Computed values

Q: What does PET-OMAD-S (machine-learned potential) give for a neutral Ge antisite on the Pd site (Ge_Pd) in Al2Ga2PdGe [R3m] (24-atom host supercell, chemical potentials taken from the elemental phases)?
A: The formation enthalpy is 2.26 eV.

Task: estimate the LDA result for a neutral Si monovacancy (V_Si) (next to 1 Co and 3 Ni) in NiCo2Si6 [P-3m1] (36-atom host supercell, chemical potentials taken from the elemental phases).
Answer: formation enthalpy 2.35 eV

Q: What does r²SCAN+rVV10 give for a neutral Si-on-Sn antisite in Si2GeSn [P3m1] (36-atom cell, from the pure elements) (remark: doubtful: it includes the strain energy of another functional's geometry)?
A: The formation enthalpy is -0.38 eV.

Q: What does PBE give for a neutral Ag monovacancy (V_Ag) in BiAgK2 [Cmcm] (32-atom host supercell, chemical potentials taken from the elemental phases) (remark: doubtful: the k-mesh, or the interpolation on it, may be too coarse)?
A: The formation enthalpy is 0.76 eV.

Q: What does PBE+D3(BJ) give for a neutral Au monovacancy (V_Au) (next to 9 Au and 3 Sn) in SnAu5 [R32] (in the gold-rich limit, using a cell of 24 atoms) (remark: doubtful: it includes the strain energy of another functional's geometry)?
A: The formation enthalpy is 0.71 eV.

Q: What does PBEsol give for a neutral Si vacancy (site 1 of 3) in open-framework Si (Si24) [Cmcm] (60-atom cell, from the pure elements)?
A: The formation enthalpy is 3.57 eV.

Q: What does SCAN give for a neutral Cu interstitial in Mg4SeTe3 [Cm] (32-atom cell, from the pure elements) (remark: doubtful: it includes the strain energy of another functional's geometry)?
A: The formation enthalpy is 2.20 eV.

Task: estimate the PBEsol result for a neutral F monovacancy (V_F) in ReO3-type aluminum fluoride (in the aluminum-rich limit, using a cell of 32 atoms).
Answer: formation enthalpy 2.10 eV